Simulation summary

r²SCAN predicts that a thin (001)-oriented layer of Ni$_3$GeSi$_2$ (film thickness ca. 8 Å, Miller indices {101} in the underlying tetragonal lattice, Co substitution at the outermost Ni positions) has a density of electronic states g(E) within roughly 0.2 eV on either side of the Fermi level of 0.451 states/eV per atom, a spin polarization near E$_F$ of -2.66 % and a maximum spin magnetic moment on a single atom of 1.203 μB.
r²SCAN gives the MoW$_6$(001) surface in Fmmm, orthorhombic (d$_{slab}$ = 15.6 Å) a density of electronic states g(E) within roughly 0.2 eV on either side of the Fermi level of 0.597 states/eV per atom.
PBEsol predicts that the Sc$_6$Mg$_2$O(111) surface in Fm$\bar{3}$m, cubic (d$_{slab}$ = 20.8 Å) has a density of electronic states g(E) within roughly 0.2 eV on either side of the Fermi level of 1.098 states/eV per atom.
r²SCAN+D3(BJ) predicts that the (100) surface of TiMoCu in P4/nmm (7.8 Å film) has a density of electronic states g(E) within roughly 0.2 eV on either side of the Fermi level of 0.905 states/eV per atom.
HSE06 gives the (001) surface of Sc2W2C3 in C2/m (10.3 Å film) a density of electronic states g(E) within roughly 0.2 eV on either side of the Fermi level of 0.515 states/eV per atom.
r²SCAN gives the (10-11) surface of Sc3Zr2N4 in R-3m (8.3 Å film) a density of electronic states g(E) within roughly 0.2 eV on either side of the Fermi level of 0.569 states/eV per atom.
r²SCAN gives the Cu$_5$Ni$_2$Co(11$\bar{2}$0) surface in R3m, rhombohedral (d$_{slab}$ = 5.0 Å) a density of electronic states g(E) within roughly 0.2 eV on either side of the Fermi level of 0.590 states/eV per atom, a spin polarization near E$_F$ of -32.11 % and a maximum spin magnetic moment on a single atom of 2.098 μB.
r²SCAN predicts that a thin (110)-oriented layer of CuPd$_8$ (parent-cubic {100} orientation, thickness of about 12 Å, with replacement of the outermost palladium by platinum) has a density of electronic states g(E) within roughly 0.2 eV on either side of the Fermi level of 1.537 states/eV per atom.
optPBE-vdW predicts that PtCoSe$_4$ in P2/m, monoclinic has a density of electronic states g(E) within roughly 0.2 eV on either side of the Fermi level of 0.381 states/eV per atom, a G$_H$ of 28.34 GPa, an isotropic Young's modulus in the Voigt–Reuss–Hill (VRH) scheme of 72.49 GPa and a polycrystalline Poisson's ratio ν (Hill average) of 0.279.
r²SCAN+D3(BJ)-ATM+SOC gives the L12 SnPt$_3$(311) surface in Pm$\bar{3}$m, cubic (d$_{slab}$ = 6.0 Å) a density of electronic states g(E) within roughly 0.2 eV on either side of the Fermi level of 0.659 states/eV per atom.
r²SCAN predicts that the In$_2$CuAu$_6$(001) surface in P4$_2$/mnm, tetragonal (d$_{slab}$ = 8.0 Å) has a density of electronic states g(E) within roughly 0.2 eV on either side of the Fermi level of 0.395 states/eV per atom.
mBEEF gives W$_3$V in Fm$\bar{3}$m, cubic a density of electronic states g(E) within roughly 0.2 eV on either side of the Fermi level of 0.416 states/eV per atom and a Fermi-surface average of v$_F$ of 7.247 10⁵ m/s.
PBEsol gives LaNiCu2 in R3m a density of electronic states g(E) within roughly 0.2 eV on either side of the Fermi level of 0.543 states/eV per atom, a Fermi-surface average of v$_F$ of 3.601 10⁵ m/s, a G$_H$ of 31.18 GPa, an isotropic Young's modulus in the Voigt–Reuss–Hill (VRH) scheme of 83.98 GPa, an elastic stiffness c11 of 160.9 GPa and an elastic stiffness c12 of 73.23 GPa.
r²SCAN predicts that the Pd$_5$Rh(101) surface in P4/mmm, tetragonal (d$_{slab}$ = 10.6 Å) (remark: doubtful) has a density of electronic states g(E) within roughly 0.2 eV on either side of the Fermi level of 1.985 states/eV per atom.
r²SCAN+SOC gives the (110) surface of MoRu2Si in P4/mmm (4.0 Å film) a density of electronic states g(E) within roughly 0.2 eV on either side of the Fermi level of 1.058 states/eV per atom.
PBEsol predicts that the RuPu(110) surface in Pm$\bar{3}$m, cubic (d$_{slab}$ = 9.4 Å) (remark: doubtful) has a density of electronic states g(E) within roughly 0.2 eV on either side of the Fermi level of 2.805 states/eV per atom, a spin polarization near E$_F$ of 74.12 % and a maximum spin magnetic moment on a single atom of 4.810 μB.